Simulation summary

dimer-reconstructed Si(100)-(2×1) surface with each dimer atom capped by one I, etch step (*Si)2(*SiI)SiI + I(g) → (*Si)2SiI2 + *SiI• (I• breaking the Si-Si dimer bond), 1.18 nm² supercell / RPBE//r²SCAN+rVV10 (remark: not checked against measurements; includes the strain of a crowded layer; without the halogen atom's spin-orbit coupling) / adsorption energy of the reactant in the initial state, negative when bound -0.24 eV
oxygen vacancy in amorphous In–Ga–Zn–O (In:Ga:Zn = 4:1:1), number of atoms: 174, sample index: 7, Fermi level: CBM, reference: ½O₂ / DFT (r2SCAN) (remark: a learned potential made the glass; not checked against measurements) / formation energy of the most stable site plus percolation barrier for migration, charge +2 2.86 eV
gaseous MoCl5(OMe2)⁻, triplet, anion of: pentachloro(dimethyl ether)molybdenum / ωB97X-D3(BJ) / maximum Hirshfeld net spin (α − β) at any one chlorine centre 0.10 / Hirshfeld spin population on the dimethyl ether ligand 0.02
hydrolytic Si–N scission by liquid H2O in a Si(NHSiH₃)₂(NH₂)-NHSiH₃ cluster representing silicon nitride, 3 additional explicit water molecules, pure water, associative mechanism / ωB97M-V/SMD//B3LYP-D4 (remark: this method missed its lab check; ωB97M-V's Si-N barriers are far below those from measured etch rates) / Gibbs free energy barrier at 25 °C (largest rise from the reactants or any preceding minimum) 85.8 kJ/mol / log10 of the reaction rate per bond in 1/s from the Eyring equation for pure water at 25 °C -2.2
B20 ruthenium monosilicide, Cl substitutional on Si (Cl(Si)), Δμ_i = 0 for all elements, relative to the elemental phases / r²SCAN with HSE06 band edges (remark: an unsure finite-size correction; not checked against measurements) / defect formation enthalpy with the Fermi energy at midgap 4.17 eV / preferred defect charge q with the electron chemical potential at mid-gap 1 e
bare TiN(100) versus amorphous SiO2 with 4.1 OH per nm², initial uptake of bis(cyclopentadienyl)dihydridomolybdenum after the inhibitor aniline (100 Pa; a full layer wherever it stays), precursor at 10 Pa / transition-state theory on rev-vdW-DF2//r²SCAN+rVV10 (no better than guessing on published processes) (remark: this method missed its lab check on sticking probabilities; first steps on ideal surfaces, not a film's selectivity; one patch of a glass that a learned potential made; the limits are for a further step that takes 1 s or no time; the slab has a lower form; this approach missed its lab check on selectivity; uptake on SiO2 may be too high; uptake on TiN(100) is rough) / lower-bound log₁₀ uptake-rate ratio, TiN(100)/SiO₂, at 150 °C -50.7 / lower-bound log₁₀ uptake-rate ratio, TiN(100)/SiO₂, at 250 °C -41.1 / upper bound on log10(r_TiN(100)/r_SiO₂) at 150 °C -47.7 / upper bound on log10(r_TiN(100)/r_SiO₂) at 250 °C -38.6
polar Pca2₁ orthorhombic Hf₀.₅Zr₀.₅O₂, film orientation (001), biaxial strain -1%, alloy model: one Hf₁₆Zr₁₆O₆₄ SQS, domain state: single, tensor axes: 1 = long axis, 3 = P direction from the fluorite reference / DFT (r2SCAN) (remark: not checked against measurements) / piezoelectric strain coefficient d33,f of a clamped thin film, normal to the film plane -2.54 pm/V
NH₂/NH₃-terminated AlN(0001), with NH₂ on 3/4 and NH₃ on 1/4 of the topmost Al atoms, reaction N-H* + Ru(PhEt)(Et-chd) → N-Ru(PhEt)(Et-chd·H)* (Ru(PhEt)(Et-chd) = (1-ethyl-1,4-cyclohexadiene)(ethylbenzene)ruthenium), 1.00 nm² periodic slab, gas held at 10 Pa / transition-state theory on HSE06-D3(BJ)//r²SCAN+rVV10 (remark: r2SCAN+rVV10 missed its lab check on sticking probabilities; a lower path may exist; crowded by its periodic images; the polar slab has an unscreened field; with estimated vibrations) / log10 of the rate constant from the adsorbed state in s⁻¹ at 250 °C -16.6